crystal, space group, theory, net magnetization [μB per atom]
NiTe2V2O10, P-1, r2SCAN, 0.1